Calculated properties

Ca2Pb4Te3Se3 [Pmmm], (1+1) SL by HSE06 -> mean distance from Se to its 6 nearest neighbours 3.156 Å
Nb2SeS [Pmm2], (4+4) SL by r2SCAN -> mean distance from Se to its 6 nearest neighbours 2.620 Å
MgCdSe2 [C2/m] by r2SCAN -> mean distance from Se to its 6 nearest neighbours 2.795 Å